Q: What does DFT-HSE06 give for C_3≡C• near the diamond(111) interface with SiO2 (0.9 Å into the diamond from interface 1, Fermi level at the VBM of diamond, against H2 molecules) (remark: one site in one model; not checked against measurements)?
A: The ΔEf (q = +1) from the H-terminated site is 2.30 eV, the ΔEf (q = 0) from the H-terminated site is 2.25 eV and the ΔEf (q = -1) from the H-terminated site is 5.44 eV.